DFT results

formula & space group & theory & result \\
\hline
CuAuZn$_{3}$ & Cmcm, #63 & r2SCAN & intensity reflection coefficient at 450 nm 68 %; intensity reflection coefficient at 550 nm 74 %; intensity reflection coefficient at 633 nm 76 %; intensity reflection coefficient at 650 nm 76 % \\
C7H18N2O6 & P21 & r2SCAN+rVV10 & C$_{46}$ -0.4 GPa \\
Li$_{3}$U$_{3}$S$_{8}$ & R-3m, #166 & r2SCAN & enthalpy of formation -1.67 eV per atom \\
NbFe2Pt9 & P4/mmm & r2SCAN & magnetic moment 0.00 Bohr magnetons per atom \\
NbWMo & Fmm2, #42 & r2SCAN & incompressibility 252 GPa \\
BaNiCuGe$_{2}$ & I-4m2, #119 & r2SCAN & DOS at the Fermi level 0.56 per eV per atom \\
Rb$_{3}$K$_{2}$CuSb$_{2}$ & R-3m, #166 & HSE06 & calculated minimum direct energy gap 1.78 eV; calculated energy gap including spin-orbit interaction 1.38 eV; calculated smallest same-k valence-to-conduction gap with SOC 1.63 eV \\
MgMoF$_{6}$ & P-31c, #163 & r2SCAN+U & enthalpy of formation -3.16 eV per atom \\